Computed values

## CaMg7O8 (Fm-3m, no. 225)
PBEsol results
total magnetic moment per atom: 0.00 μB per atom

## TiW2Sn (P4/nmm, no. 129)
r²SCAN results
total magnetic moment per atom: 0.00 μB per atom

## Zr3O5(TeO3) (P-1, no. 2)
r²SCAN results
total magnetic moment per atom: 0.00 μB per atom

## BaSr3Te2Se2 (R-3m)
r²SCANh results
total magnetic moment per atom: 0.00 μB per atom

## ThSiC2 (P2_1/c, no. 14)
r²SCAN results
total magnetic moment per atom: 0.00 μB per atom

## Ag5Hg2In5(SO4)12 (P2/m, no. 10)
HSE06 results
total magnetic moment per atom: 0.00 μB per atom

## MgNiSb2O7 (P-1, no. 2)
r²SCAN+U results
total magnetic moment per atom: 0.00 μB per atom

## Rh2In2Sn (P2_1/m, no. 11)
r²SCAN results
total magnetic moment per atom: 0.00 μB per atom